DFT results

- SnWS$_{2}$Se$_{2}$ (No. 156), constrained to the SnGeS$_{2}$Se$_{2}$ lattice: optB88-vdW DOS near E$_{F}$ (about ±0.2 eV) 0.336 states/eV per atom